With HSE06, we obtain for the intermetallic V6Mo2Mn(001) surface (C2/m) (12.6 Å film) a calculated VBM–CBM gap of 0.00 eV.
With r²SCAN, we obtain for the intermetallic NbVRu2(110) surface (P4/mmm) (8.2 Å film) a calculated VBM–CBM gap of 0.00 eV.
Calculations on Au3Ag2In (P-6m2) with HSE06 yield a calculated VBM–CBM gap of 0.00 eV.
With HSE06, we obtain for the (100) surface of cesium palladium mercury chloride Cs2PdHgCl6 (I4/mmm) (14.8 Å film) a calculated VBM–CBM gap of 2.77 eV.